Calculated properties

According to r2SCAN+D3(BJ)-ATM, a neutral P vacancy (5-fold site) in Sc3Rh7P4 [C2/m] (28-atom cell) has a D(E) averaged from about 0.4 eV below to about 0.4 eV above EF of 0.464 states/eV per atom.

At the HSE03 level, the (100) surface of TaCo2Al5 [I4/mmm] (3.9 Å film) (remark: doubtful) shows a vacuum work function of 4.40 eV.